Computed values

formula; space group; system; functional; result
GeSi2N4; P21/m; under biaxial strain of +1.6% in the (001) plane, other dimensions fixed; GGA-PBE; "average nearest-neighbour interatomic distance 1.777 angstrom; d_min(Ge–first shell) 1.856 angstrom; distance from Ge to its farthest first-shell neighbor 1.892 angstrom"
gamma-cobalt orthosilicate; -; under biaxial strain of +3% in the (001) plane, other dimensions fixed; GGA-PBE; magnetic moment per atom 0.9 Bohr magnetons per atom
magnesium bismuth titanium sulfide (MgBi2TiS6); R3; -; GGA-PBEsol; "unit-cell edge length a 6.686 angstrom; lattice parameter c 17.15 angstrom; calculated density 5.121 g/cc; average nearest-neighbour interatomic distance 2.501 angstrom"
vacancy-ordered double perovskite cesium platinum iodide; -; -; RPBE; electron effective mass m* 0.42 mₑ
NiCoIrAl3 intermetallic; P4mm; -; GGA-PBEsol; magnetic moment per atom 0.1 Bohr magnetons per atom
Mn6GaAl; Cmmm; +0.8% biaxial strain in the (001) plane; GGA-PBEsol; cell volume per atom 12 Å³ per atom
ordered CuIn0.5Ga0.5Se2; I-4; +4.5% strain along [001], no Poisson relaxation; GGA-PBEsol; "elastic strain energy 11.78 meV/atom; uniaxial stress (+ tensile, − compressive) 3.733 GPa"
tungsten titanium silicide (WTiSi2); Pmc21; (001) plane strained biaxially by +3%; r²SCAN; computed Eg 0.0 eV